Computed values

[Boltzmann equation in r²SCAN+rVV10] MnSb2Se4 [#12]: share of the lattice thermal conductivity that is tunnelling between modes at 300 K by the Boltzmann equation in r2SCAN = 17.00 %, mean width of the phonons, as a share of their frequency, at 300 K by the Boltzmann equation in r2SCAN = 3.60 %
[r²SCAN+D4] bismuth disulfide (20-3) surface [#12] (remark: may be polar): surface energy = 0.5 J/m²
[r2SCAN meta-GGA] Ca2GePt2 [#15]: volume = 21 Å³ per atom
[the Bethe-Salpeter equation for an X-ray absorption spectrum (on r²SCAN's bands)] Lu2S4Sr [#62] (remark: at one of S's 4 sites): cross-section at the first peak of the S K edge by the Bethe-Salpeter equation = 0.24 Mb